h-BN in P63/mmc, Al on B's site next to B on N's site, at the measured lattice, charge +1, spin 1/2, about Cs symmetry, nucleus: B with 2 B at 1.59 to 1.60 Å, part of the defect and with the most spin | DD-PBE0 on HSE06 geometries | isotropic ¹¹B hyperfine coupling constant 194 MHz | ¹¹B anisotropic hyperfine constant b (A∥ = a + 2b) 28.9 MHz | ¹¹B quadrupolar coupling constant C_Q -6.24 MHz | local spin population from Voronoi analysis 0.498 electrons